crystal & space group & functional & result & lab value \\
\hline
Mo3MnC & P4/nmm & r2SCAN & density 8.83 g/cm³; energy above competing phases 123 meV/atom; cohesive energy 5.50 eV/atom; states at Fermi level 0.49 per eV per atom & - \\
PdCu$_2$Bi & P1 & r²SCAN+rVV10 & density 10.86 g/cm³; energy above competing phases 26 meV/atom; cohesive energy 3.94 eV/atom; states at Fermi level 0.38 per eV per atom & - \\
CaIn4S5 & Imm2 & r²SCAN+rVV10 & density 4.83 g/cm³; energy above competing phases 99 meV/atom; cohesive energy 3.78 eV/atom; states at Fermi level 0.08 per eV per atom & - \\
PtTi$_2$Te$_4$ & C2/m & r²SCAN+rVV10 & density 7.24 g/cm³; energy above competing phases 34 meV/atom; cohesive energy 4.48 eV/atom; states at Fermi level 0.41 per eV per atom & - \\
zinc-blende LiI & F-43m & r²SCAN+rVV10 & density 3.47 g/cm³; energy above competing phases -936 meV/atom; cohesive energy 2.90 eV/atom & LiI (Fm-3m): density = 4.06 g/cm³ (298 K), cohesive energy = 128 kcal/mol \\
SnSi$_6$ & P$\bar{3}$m1 & r2SCAN & density 3.17 g/cm³; energy above competing phases 67 meV/atom; cohesive energy 4.40 eV/atom; states at Fermi level 0.11 per eV per atom & - \\
Na$_3$MoN$_3$ & C2/m & r2SCAN & density 3.25 g/cm³; cohesive energy 3.80 eV/atom & - \\
Sn$_2$MoTe$_5$ & P$\bar{1}$ & r²SCAN+rVV10 & density 6.73 g/cm³; energy above competing phases 17 meV/atom; cohesive energy 3.43 eV/atom; states at Fermi level 0.34 per eV per atom & - \\
Ba2OsC2 & P-3m1 & r2SCAN & density 6.82 g/cm³; energy above competing phases 27 meV/atom; cohesive energy 5.55 eV/atom; states at Fermi level 0.11 per eV per atom & - \\
LaFeSnO$_5$ & C2/m & r²SCAN+U+rVV10 & density 6.25 g/cm³; energy above competing phases 54 meV/atom & - \\
TlYNbO$_2$ & P$\bar{3}$m1 & r2SCAN & density 7.28 g/cm³; energy above competing phases 327 meV/atom; cohesive energy 5.72 eV/atom; states at Fermi level 0.38 per eV per atom & - \\
SrMgIn2O5 & P21 & r2SCAN & density 6.14 g/cm³; energy above competing phases 71 meV/atom; cohesive energy 4.83 eV/atom & - \\
AlSbO$_3$S & C2 & r²SCAN+rVV10 & density 3.57 g/cm³; energy above competing phases 52 meV/atom; cohesive energy 5.02 eV/atom & - \\
ScIrS$_3$ & P$\bar{1}$ & r²SCAN+rVV10 & density 5.79 g/cm³; energy above competing phases 46 meV/atom; cohesive energy 5.53 eV/atom & - \\
LiNb$_2$O$_5$ & Cmcm & r2SCAN & density 4.52 g/cm³; energy above competing phases 50 meV/atom; cohesive energy 6.33 eV/atom; states at Fermi level 0.14 per eV per atom & - \\
B$_2$O$_3$-II & - & r2SCAN & density 3.10 g/cm³; cohesive energy 6.71 eV/atom & density = 3.11 g/cm³ (B2O3-II); B2O3 (phase not stated): cohesive energy = 3145.7 kJ/mol (298.15 K, enthalpy of atomisation at 298 K) \\